DFT results

According to r2SCAN, a Zn atom (bonded to 4 O; 2.78 Å from the defect) at an O vacancy (charge 0; the missing O was bonded to 2 In and 2 Zn; nearest metals In at 1.4 Å, Zn at 1.8 Å, In at 2.4 Å, Zn at 2.8 Å and In at 3.8 Å) in InGaZnO₄ in the amorphous state (remark: such values missed their lab check; a learned potential made the glass) has a ⁶⁷Zn quadrupole coupling constant (C_Q) of 28.7 MHz and a η_Q of 0.56.